Simulation summary

According to RPBE+D4, diffusion of the interstitial C along the coincidence interface of C54 TiSi2(001) with two sheets of graphene (matched at 1:4 surface cells, rotated by 0.1°, graphene strained by -2.8% and -3.4%, with a the shortest axis and c the longest) (remark: the same calculation in r2SCAN missed its lab check; an idealized interface; some host atoms leave their sites in the lowest form; its electronic state is unsure; its dispersion energy is unsure) has a defect segregation energy, E_seg, from the TiSi2 bulk to the boundary (negative for attraction) of -1.46 eV.